r2SCAN+rVV10 with HSE06 band edges run on film of terbium arsenate (100) [I4₁/amd] on RbTbS₂(0001) [R3̄m] (remark: 4f levels left out) finished: VBM of the film relative to the substrate = -5.63 eV, CBM of the film relative to the substrate = -2.75 eV
r2SCAN+rVV10 run on Pm-3m SrTiO3(100) on Fd-3m C(100) finished: closest atomic contact across the interface = 1.41 angstrom
r2SCAN+rVV10 run on zinc(0001) deposited on scheelite-structured calcium tungstate (001) (remark: this method failed a lab check: a work of adhesion's change between two substrates) finished: reversible work per unit area to separate the interface into two free surfaces = 0.370 J m⁻², W_adh (upper limit 2 × metal surface energy) = 0.367 J m⁻², contact angle (CA) = 111 deg
r2SCAN+rVV10 run on P4/mmm NbRu(111) on Pnma MoO3(100) (remark: this method failed a lab check: work of separation) finished: work per unit area to separate the interface into two free surfaces = 3.10 J m⁻²